At the HSE06 hybrid DFT level, lead fluorapatite (Pb5(PO4)3F) shows a theoretical least direct gap of 5.23 eV. According to HSE06 hybrid DFT, rhombohedral CaSn4Te5 (calcium tin telluride) in R-3m, #166 has a theoretical least direct gap of 0.59 eV. According to HSE06 hybrid DFT, rhombohedral Zn3Al2S6 (zinc aluminum sulfide) in R3, #146 has a theoretical least direct gap of 3.85 eV. At the r2SCAN+rVV10 level, rhombohedral Pb4SnS5 (lead tin sulfide) in R-3m, #166 shows a theoretical least direct gap of 0.31 eV.